{"compound": "AlInN₄ScY", "space_group": "P2/m, no. 10", "method": "PET-OMat-S+D3(BJ) (machine-learned potential)", "S-wave velocity of the polycrystalline material [km s⁻¹]": 4.281, "elastic-constant Debye temperature TD [K]": 626.0}
{"compound": "GeSi₅VW₂", "space_group": "Fmm2, no. 42", "system": "(010) surface plane, d_slab = 6.8 Å", "method": "SG4", "remark": "doubtful: it includes the strain energy of another functional's geometry", "specific surface energy [J/m^2]": 2.70}
{"compound": "Nb₅Ta₂", "space_group": "C2/m, no. 12", "system": "neutral point defect Va_Ta, Nb-rich case, periodic cell with 28 atoms", "method": "DFT-HSE06", "remark": "doubtful: it includes the strain energy of another functional's geometry", "formation enthalpy [eV]": 3.33}
{"compound": "N₂OZr₆", "space_group": "Pnnm, no. 58", "system": "(001) surface plane, d_slab = 19.5 Å", "method": "DFT-PBEsol", "specific surface energy [J/m^2]": 2.32}